Task: estimate the DFT (r2SCAN) result for Nb3Ir4Zn (P4/mmm).
Answer: bare Drude plasma energy 6.88 eV, lowest principal unscreened plasma frequency 6.23 eV, first (lowest) plasmon energy 13.21 eV, solar absorptance of an opaque sample 37 %, visible transmittance T_vis at a film thickness of 10 nm 15 % and energy width ΔE of the hyperbolic window 0.00 eV

Q: What does r2SCAN+rVV10 give for C10H9N3O2 (P21)?
A: The electron effective mass at 3° from the normal to the ab plane is 4.8 m₀, the electron mass parallel to the b-axis is 5.2 m₀ and the electron effective mass at 3° from the a axis is 11 m₀.